## tetragonal Cr-Au-Pd compound CrAuPd₆ [P4/mmm]
HSE06 results
remark: not the ground state
electronic DOS in a window of about ±0.2 eV centered on the Fermi energy: 0.635 states/eV per atom
spin polarization near the Fermi level: 56.69 %
maximum site-projected spin moment: 3.596 μ_B

## trigonal niobium titanium molybdenum sulfide NbTiMoS₆ [P3m1], biaxially strained by -1% in the (0001) plane
GFN1-xTB (tight binding) results
remark: doubtful: it relaxed to a cell whose proportions differ from the given one's by over 8%
electronic DOS in a window of about ±0.2 eV centered on the Fermi energy: 0.681 states/eV per atom
elastic strain energy: 1.574 meV per atom
average in-plane normal stress (+ tensile, − compressive): -1.780 GPa

## KrF2 [Fm-3m]
optB88-vdW results
electronic DOS in a window of about ±0.2 eV centered on the Fermi energy: 3.081 states/eV per atom
average Fermi velocity: 0.897 10⁵ m/s

## trigonal NbW₂S₂Se₄ [P3m1]
rev-vdW-DF2 results
electronic DOS in a window of about ±0.2 eV centered on the Fermi energy: 0.382 states/eV per atom

## hexagonal niobium ruthenium germanide NbRuGe [P6̄m2]
MS-B86bl results
electronic DOS in a window of about ±0.2 eV centered on the Fermi energy: 0.477 states/eV per atom
average Fermi velocity: 5.901 10⁵ m/s

## tetragonal Sc-Pd-In compound ScPd₅In₂ [I4/mmm]
r²SCAN results
electronic DOS in a window of about ±0.2 eV centered on the Fermi energy: 0.309 states/eV per atom

## monoclinic Sc-Ga compound Sc₅Ga₄ [C2/m]
rVV10 results
electronic DOS in a window of about ±0.2 eV centered on the Fermi energy: 0.760 states/eV per atom

## InGaAsSb [P4/mmm], at 1.5 GPa
LDA results
electronic DOS in a window of about ±0.2 eV centered on the Fermi energy: 0.515 states/eV per atom
average Fermi velocity: 8.692 10⁵ m/s